DFT results

- BaInAu₂Zn intermetallic (I4̄m2, no. 119): r²SCAN+SOC density of states within about 0.2 eV of the Fermi level 0.493 states/eV per atom